We ran GGA-PBEsol on Hf<sub>4</sub>IrAu (space group P4/mmm) (ε_[001] = +3%, uniaxial) and found that its density of states within about 0.2 eV of the Fermi level is 0.523 states/eV per atom and its uniaxial stress, positive in tension is 2.932 GPa.